Simulation summary

According to DFT-PBE, Se_Sb in InSb (1-in-16 replacement) has a lattice constant a of 6.636 Å, a mean distance from the doped site to its 4 nearest neighbours of 2.847 Å and a change in volume per atom of -0.180 %.

According to DFT-r2SCAN, the (10-10) surface of CsTaTe3 (P63/mmc) (6.9 Å film) has a density of states within about 0.2 eV of the Fermi level of 0.323 states/eV per atom.